First-principles data

formula; space group; functional; density [g/cm^3]; energy relative to competing phases [meV/atom]; atomisation energy per atom [eV atom⁻¹]
CsK2Sc(PO4)2; P-3m1; r²SCAN+rVV10; 3.65; -16; 5.45